First-principles data

As₂In₅P₂Sb(421̄) surface [#5] by r²SCAN+rVV10 → surface energy σ 0.71 J m⁻²
Ti-Be-Ga compound Ti₂Be₃Ga [#194], (112̄2) face by r²SCAN → surface energy σ 2.26 J m⁻²
KNiH₉C₂O₁₀(010) surface [#2] by r²SCAN+U → surface energy σ 0.20 J m⁻²
Os-In-Ga-Al compound OsInGaAl [#31], (111) face by r²SCAN+rVV10 (remark: may be polar) → surface energy σ 1.59 J m⁻²
DyIn₃O₆ (dysprosium indium oxide) [#24], (110) face by r²SCAN → surface energy σ 1.30 J m⁻²
FeSi-type rhodium silicide(110) surface by r²SCAN → surface energy σ 1.63 J m⁻²
La₆Cu₇Sb₈ (lanthanum copper antimonide) [#146], (404̄1) face by r²SCAN → surface energy σ 0.93 J m⁻²
V₃₂N₃ (vanadium nitride) [#10], (001) face by r²SCAN → surface energy σ 2.74 J m⁻²
Sr₂Cu₂ZrSe₅ (strontium copper zirconium selenide) [#12], (101̄) face by r²SCAN → surface energy σ 0.27 J m⁻²
NiRuP₆ (nickel ruthenium phosphide) [#12], (101̄) face, spin polarization neglected by r²SCAN → surface energy σ 1.18 J m⁻²
Cs₂Ba₂Zn₃P₄ (cesium barium zinc phosphide) [#164], (112̄2) face by r²SCAN → surface energy σ 0.36 J m⁻²
Na16Hg3Te8 [I4/mmm], (213) surface by r²SCAN+rVV10 → surface energy σ 0.34 J m⁻²
Al₄GeSiTe₂(001) surface [#121] by r²SCAN+rVV10 → surface energy σ 0.90 J m⁻²
Sc₂AlC (scandium aluminum carbide) [#194], (202̄1) face by GGA-PBEsol → surface energy σ 1.22 J m⁻²
ordered Mg₀.₅Zn₀.₅O(103) surface [#122] by r²SCAN → surface energy σ 1.64 J m⁻²
LiTb4Ni [Cmc21], (001) surface, another cut by r²SCAN → surface energy σ 0.72 J m⁻²
As₄O₁₇Sr₇(022̄1) surface [#166] by r²SCAN (remark: may be polar) → surface energy σ 0.69 J m⁻²
LuCuHfS4 [P4122], (210) surface by r²SCAN → surface energy σ 0.79 J m⁻²
V₅GaC₂ (vanadium gallium carbide) [#71], (011) face by r²SCAN → surface energy σ 2.60 J m⁻²
YAc₈Sc₇O₂₄ (yttrium actinium scandium oxide) [#2], (11̄0) face by r²SCAN → surface energy σ 1.21 J m⁻²
BiKNa₁₁Nb₃O₁₆(110) surface [#8] by r²SCAN (remark: may be polar) → surface energy σ 0.85 J m⁻²
CuHgInK₂S₄(010) surface [#15] by r²SCAN → surface energy σ 0.19 J m⁻²
Pd-Pt-Bi compound Pd₅Pt₄Bi [#139], (116) face by r²SCAN → surface energy σ 1.43 J m⁻²
Hf15WO32 [P1], (1-10) surface by r²SCAN → surface energy σ 1.61 J m⁻²